Computed values

According to r²SCAN+D3(BJ)-ATM, AlIn₂N₅Sc₂ (R3m) has an atomic volume of 11.2 Å3/atom.
According to HSEsol, TaWN2 (Cmc21) has an atomic volume of 10.2 Å3/atom.
According to hybrid DFT (HSE06), SrNi2F6 (P-31m) has a calculated Eg of 6.32 eV.
According to DFT (LDA), AlBN₂ (P4̄m2) (under biaxial strain of +0.75% in the (110) plane) has an E_strain of 1.314 meV atom⁻¹ and a mean in-plane stress (negative in compression) of 3.510 GPa.
At the AFQMC level, SrAl2Te4 (I422) shows a cohesive energy of 3.628 eV per atom.
At the PBEsol+U level, CoF₆Ga (R3̄) shows an electronic DOS in a window of about ±0.2 eV centered on the Fermi energy of 0.619 states/eV per atom, a spin polarization ratio near the Fermi energy of -100 % and a highest spin magnetic moment among all atomic sites of 3.241 Bohr magnetons.
According to v2-sregTM, MnPd₅ (Cmmm) has a net magnetization of 0.90 μB/atom.
According to DFT (r2SCAN), AsHSr (P2₁/m) has an atomic volume of 22.4 Å3/atom.
At the DD-RSH-CAM level, Ra3SrSe4 (Cmmm) shows a calculated Eg of 3.67 eV.
At the r²SCAN+SOC level, GaIn₄Sb₅ (I4̄) shows a calculated Eg of 0.00 eV. When Ga0.2In0.8Sb (alloy, F-43m) is measured, the band gap is 0.23 eV (polycrystal, 300 K, electrical and optical).
At the rev-vdW-DF2+SOC level, BaIrNiO₆Sr (F4̄3m) shows a net magnetization of 0.44 μB/atom.
At the DFT (r2SCAN) level, CaNiRhSi₂ (I4̄m2) (uniaxial strain ε = -1.2% along [110]) shows a lowest optical phonon frequency at Γ (imaginary shown as negative) of 174.9 cm-1.
According to PET-OMAD-S (machine-learned potential), C₂GaMo₃ (P6₃/mmc) has a lowest optical phonon frequency at Γ (imaginary shown as negative) of 56.50 cm-1.
At the PET-OMat-S (machine-learned potential) level, BaBi (P-62m) shows a ΔHf of -0.83 eV per atom.
According to GAM, B7P2As3Sb2 (R3m) has an atomic volume of 14.2 Å3/atom.
At the DFT-PBEsol level, Ag₂S₂SeSiTeZn (P1) shows a calculated Eg of 0.52 eV.
At the DFT (LDA) level, ScAgCuIn (F-43m) (+1% biaxial strain in the (001) plane) shows a calculated Eg of 0.00 eV.
According to hybrid DFT (HSE06), HfPtPd2 (P4/mmm) (remark: without LO-TO splitting) has a highest optical phonon frequency at Γ of 200 cm-1.
At the DFT (r2SCAN) level, MgPd₆Sr (P4/mmm) shows a calculated Eg of 0.00 eV.
At the DFT (LDA) level, Cu₃Nb (I4/mmm) shows a ΔHf of 0.08 eV per atom.
According to r²SCAN+D3(BJ), MoSe₃TeW (P3m1) has an atomic volume of 21.6 Å3/atom.
According to PBEsol+DMFT, Mn₅Si (Cmmm) has a maximum long-time d-shell magnetic moment in the paramagnetic phase of 2.405 Bohr magnetons and a maximum equal-time d-shell moment of 2.849 Bohr magnetons.
At the hybrid DFT (HSE06) level, CrF₅Rb₂ (P4/mmm) (under biaxial strain of +4.5% in the (001) plane) shows a net magnetization of 0.00 μB/atom.
At the r²SCAN+D3(BJ)-ATM level, F₇K₃Mg₂ (I4/mmm) shows a lowest optical phonon frequency at Γ (imaginary shown as negative) of 81.13 cm-1, a direction-averaged optical dielectric constant of 1.993, an orientationally averaged refractive index in the long-wavelength limit of 1.412 and a ne − no of -0.002.